Computed values

Calculations on interstitial Zn at the Ga core of the Frank partial of vacancy type in GaAs (F-43m) (Burgers vector 1/3⟨111⟩, line along ⟨110⟩, fault plane (111), lowest core structure found, one defect per 16.0 Å of line) with HSE06 on r²SCAN geometries (remark: the same calculation in r2SCAN missed its lab check in Si) yield an E_b to the dislocation (E_b > 0 attractive), E_F at midgap, q_core = 0, q_bulk = +2 of 1.56 eV, a defect–dislocation binding energy for q = +2, positive for attraction of 0.72 eV and a defect–dislocation binding energy for q = 0, positive for attraction of 1.77 eV.
Calculations on P on C's site at the Si core of the Frank partial of vacancy type in SiC (P63mc) (4H polytype, Burgers vector 1/4[0001], line along ⟨11-20⟩, fault plane (0001), lowest core structure found, one defect per 12.3 Å of line) with dielectric-dependent r²SCAN hybrid on r²SCAN geometries (remark: the same calculation in r2SCAN missed its lab check in Si) yield a defect–dislocation binding energy for q = +1, positive for attraction of 2.24 eV.
With HSE06 on r²SCAN geometries, we obtain for interstitial Ni at the 90° Shockley partial in Si (Fd-3m) (Burgers vector 1/6⟨112⟩, line along ⟨110⟩, glide plane (111), core structure: glide set, with the single-period reconstruction, one defect per 15.4 Å of line) (remark: the same calculation in r2SCAN missed its lab check; the clean core has a lower form, which was corrected for) a defect–dislocation binding energy at E_F = E_V + 0.1 eV, positive for attraction of 0.61 eV and a defect–dislocation binding energy at E_F = E_V + 0.98 eV, positive for attraction of 0.61 eV.
Calculations on In_B at the P core of the 30° Shockley partial dislocation in boron monophosphide (BP) (F-43m) (Burgers vector 1/6⟨112⟩, line along ⟨110⟩, glide plane (111), core structure: glide set, with its core atoms paired along the line, one defect per 12.8 Å of line) with r2SCAN (remark: this method missed its lab check in Si) yield a defect–dislocation binding energy for q = 0, positive for attraction of 1.46 eV.
With HSE06 on r²SCAN geometries, we obtain for interstitial H at the P core of the perfect 60° dislocation in InP (F-43m) (Burgers vector 1/2⟨110⟩, line along ⟨110⟩, glide plane (111), core structure: glide set, with a 5/7 ring and a single period, one defect per 16.7 Å of line) (remark: the same calculation in r2SCAN missed its lab check in Si; includes the potential of a charged line, which depends on the cell) a defect–dislocation binding energy at E_F = E_V + 0.81 eV, positive for attraction of 1.51 eV and a defect–dislocation binding energy at E_F = E_V + 1.2 eV, positive for attraction of 1.51 eV.